{"formula": "NbSbBr", "sg": "P3m1, no. 156", "xc": "PBE+D3(BJ)", "DOS near E_F (about ±0.2 eV) [states/eV per atom]": 0.664, "average electron speed at the Fermi level [10⁵ m/s]": 3.599}
{"formula": "fcc Cu", "xc": "WC", "DOS near E_F (about ±0.2 eV) [states/eV per atom]": 0.296, "average electron speed at the Fermi level [10⁵ m/s]": 10.92}
{"formula": "HfMoCN", "sg": "P3m1, no. 156", "xc": "WC", "DOS near E_F (about ±0.2 eV) [states/eV per atom]": 0.357, "average electron speed at the Fermi level [10⁵ m/s]": 3.951}
{"formula": "CoNiSi2", "sg": "Pmn21", "xc": "optB88-vdW", "DOS near E_F (about ±0.2 eV) [states/eV per atom]": 0.348}
{"formula": "C15 ZrMo2", "sg": "Fd-3m", "xc": "GGA-PBE", "DOS near E_F (about ±0.2 eV) [states/eV per atom]": 0.557}
{"formula": "MnP-type CrP", "sg": "Pnma, no. 62", "case": "+1.5% biaxial (001) strain at constant perpendicular cell length", "xc": "r²SCAN", "DOS near E_F (about ±0.2 eV) [states/eV per atom]": 0.766, "strain-induced change in total energy [meV/atom]": 7.398, "average in-plane stress (σ_xx + σ_yy)/2 (tensile > 0) [GPa]": 6.435}
{"formula": "Zr3Ag3Zn2", "sg": "Pmm2, no. 25", "case": "lattice fixed to that of Zr3Ag3Hg2", "xc": "DFT-LDA", "DOS near E_F (about ±0.2 eV) [states/eV per atom]": 0.637}
{"formula": "NbMo5", "sg": "Cmmm", "case": "-1% biaxial strain in the (001) plane", "xc": "RPBE", "DOS near E_F (about ±0.2 eV) [states/eV per atom]": 0.554}